Computed values

When TiNbMoSi6 (P2, #3) is calculated with PBEsol, the formation energy is -0.64 eV/atom.

We ran MACE-MPA-0+D3(BJ) (machine-learned potential) on Zn2GeSnO6 (R3, #146) and found that its elastic constant C44 is 28.93 GPa, its Poisson's ratio (Hill average) is 0.361, its longitudinal speed of sound in a polycrystal is 5.982 km/s, its transverse speed of sound in a polycrystal is 2.788 km/s and its elastic Debye temperature is 421.7 K.